{"compound": "wurtzite GaN", "space_group": "P63mc", "system": "Sn on Ga's site next to a vacancy of N, net spin 0 μB at charge +2 and 1 μB at charge +1", "method": "HSE06 + one-dimensional multiphonon theory", "remark": "from an extrapolated curve; such values missed their lab check badly, and real capture can be far faster", "direct multiphonon capture cross-section at 300 K (electron capture at charge +2) [cm²]": 3.9e-14, "direct multiphonon capture cross-section at 150 K (electron capture at charge +2) [cm²]": 8.9e-14, "direct multiphonon capture cross-section at 450 K (electron capture at charge +2) [cm²]": 2.3e-14, "direct multiphonon capture coefficient at 300 K (electron capture at charge +2) [cm³/s]": 1e-06, "activation energy of the capture cross-section near 300 K (electron capture at charge +2) [eV]": -0.03}
{"compound": "Zn and Si co-doped wurtzite Al0.75Sc0.25N (2.08% and 2.08% of cation sites, respectively)", "system": "no applied stress, one SQS realization with cell contents Al34Sc12SiZnN48", "method": "r2SCAN meta-GGA", "longitudinal sound speed along c at open circuit [km/s]": 9.34}